Calculated properties

| Crystal | Method | Remark | Electronic dielectric constant | Static dielectric constant |
|---|---|---|---|---|
| a-GeAsSe (atomic ratio Ge:As:Se = 27:22:51) | r²SCAN+rVV10 | a learned potential made the glass | 8.63 | 12.6 |